At the r²SCAN + spin-orbit coupling level, CoNiRh (space group I4mm) shows an orbital contribution to the Rh magnetic moment with spins oriented along the c axis of 0.057 μ_B and an orbital moment per Rh atom (M ∥ a) of 0.066 μ_B.

According to r²SCAN + spin-orbit coupling, Nb2MnPt3 (space group Cmmm) has an orbital contribution to the Mn magnetic moment with spins oriented along the c axis of 0.025 μ_B, an orbital moment per Nb atom (M ∥ a) of 0.015 μ_B and an orbital moment per Mn atom (M ∥ a) of 0.023 μ_B.

According to r²SCAN + spin-orbit coupling, Mn2CoNi2PtAl2 (space group P-4m2) has an orbital moment per Pt atom (M ∥ a) of 0.034 μ_B and an orbital moment per Al atom (M ∥ a) of -0.002 μ_B.

According to r²SCAN + spin-orbit coupling, Cs3BaMn2F9 (space group P-3m1) has an orbital contribution to the Mn magnetic moment with spins oriented along the c axis of 0.002 μ_B and an orbital moment per Mn atom (M ∥ a) of 0.002 μ_B.